Computed values

PBEsol gives the (001) facet of Cu3 La3 Ni1 (space group C2/m) (14.5 Å thin film) an electron work function of 3.1 eV.
PBEsol gives the (110) surface of RuRhAl2 (space group Fm-3m) (8.4 Å film) an electron work function of 4.8 eV.
HSE06 predicts that the (010) facet of Ge1 Ti5 (space group Cmmm) (12.7 Å thin film) has an electron work function of 4.6 eV.
v2-sregTM predicts that the (001) facet of Ga1 In2 Sb3 (space group C2/m) (16.8 Å thin film) has an electron work function of 4.4 eV.